First-principles data

MgGeTe<sub>2</sub> (P4/mmm); PET-MAD-S 1.6 (machine-learned potential); B<sub>0</sub>: 47 GPa
UCd2P2O10 (C2/m); PBEsol+U; B<sub>0</sub>: 72 GPa
B3AlAs4 (Amm2); PET-OMat-S (machine-learned potential); B<sub>0</sub>: 103 GPa
PbHg3Te4 (P-43m); GGA-PBEsol; B<sub>0</sub>: 37 GPa
Cu3Au-type ScIr<sub>3</sub>, at 2 GPa; r²SCAN; B<sub>0</sub>: 274 GPa
Rb<sub>3</sub>CoH<sub>6</sub> (Fm-3m); PET-OMat-S (machine-learned potential); B<sub>0</sub>: 22 GPa
Mn<sub>3</sub>Co<sub>5</sub> (Pmm2); MACE-MPA-0 (machine-learned potential); B<sub>0</sub>: 114 GPa
GdO2 (C2/m); r²SCAN; B<sub>0</sub>: 150 GPa
Nb5Ni2 (I4/mmm); r²SCAN; B<sub>0</sub>: 188 GPa
UCu<sub>2</sub>Ge<sub>2</sub> (P4/nmm); PET-OMat-S (machine-learned potential); B<sub>0</sub>: 105 GPa
Ca<sub>2</sub>MgSO<sub>6</sub> (Fm-3m); GGA-PBEsol; B<sub>0</sub>: 161 GPa
Cd<sub>3</sub>MgO (Pm-3m); GGA-PBEsol; B<sub>0</sub>: 66 GPa
NbPtS3Se (P3m1); rVV10; B<sub>0</sub>: 48 GPa
Rb<sub>2</sub>Cd<sub>2</sub>PBi (P4mm); PET-MAD-S 1.6 (machine-learned potential); B<sub>0</sub>: 23 GPa
Nb<sub>11</sub>W (Cmmm); GGA-PBEsol; B<sub>0</sub>: 191 GPa
TiCoGa<sub>2</sub> (Cmcm), on the lattice of ZrCoGa2; GGA-PBEsol; B<sub>0</sub>: 100 GPa
Sn<sub>4</sub>GaS<sub>8</sub> (F-43m); r²SCAN; B<sub>0</sub>: 48 GPa
MnFePd<sub>2</sub> (I4/mmm); GGA-PBEsol (remark: not the ground state; doubtful: it relaxed to a cell whose proportions differ from the given one's by over 8%); B<sub>0</sub>: 168 GPa
C<sub>3</sub>H<sub>5</sub>AuClN (P2<sub>1</sub>/m); MACE-MPA-0+D3(BJ) (machine-learned potential); B<sub>0</sub>: 10 GPa
Li<sub>2</sub>ThN<sub>2</sub> (P-3m1); r²SCAN; B<sub>0</sub>: 120 GPa
Ca<sub>8</sub>Ir (Fm-3m); PET-OMat-S (machine-learned potential); B<sub>0</sub>: 18 GPa
HfAgCuAl (F-43m); PET-OMat-S (machine-learned potential); B<sub>0</sub>: 126 GPa
ZrCdAl<sub>2</sub> (P4/mmm); vdW-DF2; B<sub>0</sub>: 80 GPa
InScO<sub>3</sub> (P6<sub>3</sub>/mmc); GGA-PBEsol; B<sub>0</sub>: 165 GPa